A loss peak (mostly the O-H stretch of hydrogen-bonded OH bonded to Ga and In) in the infrared difference spectrum (after less before, reacting groups only, field normal to the surface, 20 cm-1 line width) of the step O-SiH2(NHtBu)* + H2O → O-SiH2(OH)* + tBuNH2 (earlier: SiH2(NHtBu)2 binds at O-H and loses NHtBu as tBuNH2) on a-InGaZnO4 surface at a coverage of 6.9 OH/nm² (cell area 1.2 nm²) was studied in r²SCAN+rVV10 (remark: such values missed their lab check in r2SCAN+rVV10; one small patch, and a learned potential made the glass; the product may have lower forms), where its wave number (harmonic) equals 3205 cm⁻¹. A nearest-neighbor Ga(Ge)–Li(i) pair in germanium (at the measured lattice, charge 0, C3v symmetry, local vibrational mode: the highest of 2, mainly a stretch of Ga-Li) was studied in r2SCAN meta-GGA, where its wave number within the harmonic approximation equals 384 cm⁻¹, its vibrational wavenumber in the harmonic approximation using a cell with 64 sites and a single k point equals 389 cm⁻¹ and its harmonic frequency with ⁶Li replacing ⁷Li at the defect's Li site equals 409 cm⁻¹. Within rev-vdW-DF2, the band of the symmetric N-H stretch of NH2 bonded to two Hf (3 modes per cell) at the reacting site before the step N-H* + HfCl4 → N-HfCl3* + HCl on aminated monoclinic HfO2(001), with 3.8 bridging NH2 and 3.8 bridging OH per nm² (1.1 nm² cell) (remark: such values missed their lab check in r2SCAN+rVV10) is found to have an intensity-weighted band centre (harmonic) of 3377 cm⁻¹. Within r²SCAN+rVV10, the band of the torsion of CH3 bonded to C (mixed with the motion of the slab's own bonds; one mode per cell) at the reacting site after the step N-H* + Hf(NEtMe)4 → N-Hf(NEtMe)3* + HNEtMe on Si(100)-(2×1), with one NH2 and one H on each dimer, and every NH2 on the same side of the row (1.2 nm² cell) (remark: the product may have lower forms; less sure, as it couples to atoms that were held) is found to have a wave number (harmonic) of 315 cm⁻¹ and a harmonic frequency with H replaced by D of 249 cm⁻¹. The band of the antisymmetric Si-C stretch of CH3 bonded to Si (mixed with the rock of CH3 bonded to Si; the higher in wavenumber of 2 such; 2 modes per cell) at the reacting site after the step SiMe3(NMe2) → SiMe3* + NMe2* on adsorbate-free GaN(10-10) (cell area 1.0 nm²) was studied in rev-vdW-DF2 (remark: the product may have lower forms), where its intensity-weighted band centre (harmonic) equals 667 cm⁻¹. A nearest-neighbor Si(B)–H(i) pair in cubic boron nitride (charge 0, C3v symmetry, local vibrational mode: the 2nd highest of 2, 2-fold degenerate) was studied in RPBE at r²SCAN's lattice, where its wave number within the harmonic approximation equals 1812 cm⁻¹. The band of the Hf-O stretch of OH bonded to Hf and Zr (one mode per cell) at the reacting site after the step Zr-O-H* + HfCl4 → Zr-O-HfCl3* + HCl (earlier: ZrCl4 binds at O-H and loses Cl as HCl, then H2O replaces the grafted group's Cl with OH, releasing HCl (three times)) on α-cristobalite SiO2(101) surface with 4.9 single silanol groups per nm² (cell area 1.6 nm²) was studied in r²SCAN+rVV10 (remark: such values missed their lab check in r2SCAN+rVV10; the product may have lower forms; less sure, as it couples to atoms that were held), where its wave number (harmonic) equals 396 cm⁻¹ and its harmonic frequency with H replaced by D equals 373 cm⁻¹. The band of the W-F stretch of F bonded to Mo and W (2 modes per cell) at the reacting site before the step WF5* → WF4* + F* (earlier: WF6 dissociates at its bond to F) on Mo(110) (clean) (cell area 1.1 nm²) was studied in rev-vdW-DF2 (remark: such values missed their lab check in r2SCAN+rVV10), where its intensity-weighted band centre (harmonic) equals 486 cm⁻¹.